ωB97X-D3(BJ) gives the homogeneous gas-phase reaction of MoO2I2 with SiH3N(CH3)2 producing MoO2(N(CH3)2)I with release of SiH3I a Mo–I interatomic distance for the bond that reacts in the first reactant of 2.57 Å, a Mo–I Mayer bond order in the first reactant (reacting bond) of 1.12, a Hirshfeld charge q_Mo in reactant 1 of 0.75 e, a second reactant's reacting Si–N bond length of 1.72 Å, a Mayer bond order of the second reactant's reacting silicon–nitrogen bond of 1.11 and a charge on the silicon centre in the second reactant by Hirshfeld partitioning of 0.34 e.
ωB97X-D3(BJ) predicts that an intermediate of the gas-phase abstraction MoO2I2 + CH3 → MoO2I + CH3I (doublet, with both the old and the new bonds) has a scissile Mo–I bond distance of 2.69 Å, a Mayer bond order of the reaction's scissile Mo–I bond of 0.63, a C–I distance (bond formed in the reaction) of 2.12 Å and a Mayer bond order of the C–I bond formed in the reaction of 1.01.
ωB97X-D3(BJ) predicts that the product complex of the gas-phase abstraction MoI4 + SiH3 → MoI3 + SiH3I (quartet) has a scissile Mo–I bond distance of 2.81 Å, a Mayer bond order of the reaction's scissile Mo–I bond of 0.54, a Si–I distance (bond formed in the reaction) of 2.47 Å and a Mayer bond order of the Si–I bond formed in the reaction of 0.98.
ωB97X-D3(BJ) gives gaseous MoI4 (name: molybdenum tetraiodide) a distance from the molybdenum centre to a ligand iodine atom of 2.532 Å and a bond angle ∠(I–Mo–I) of 109 degrees.
ωB97X-D3(BJ) predicts that the ligand-exchange pathway from MoO2I2 + SiH2Cl2 to MoO2ClI + SiH2ClI in the gas phase has a Mo–I interatomic distance for the bond that reacts in the first reactant of 2.57 Å, a Mo–I Mayer bond order in the first reactant (reacting bond) of 1.12, a Hirshfeld charge q_Mo in reactant 1 of 0.75 e, a second reactant's reacting Si–Cl bond length of 2.04 Å, a Mayer bond order of the second reactant's reacting silicon–chlorine bond of 1.18 and a charge on the silicon centre in the second reactant by Hirshfeld partitioning of 0.35 e.
ωB97X-D3(BJ) predicts that the gas-phase protolysis MoO2F2 + HI → MoO2FI + HF has a length of the newly formed Mo–I bond in the first product of 2.58 Å, a Mayer bond order (MBO) of the newly formed Mo–I bond in the first product of 1.11, a Hirshfeld charge q(Mo) in the first product of 0.92 e, a H-F distance (new bond, second product) of 0.93 Å and a Mayer's bond order for the new hydrogen-fluorine bond in the second-listed product of 0.97.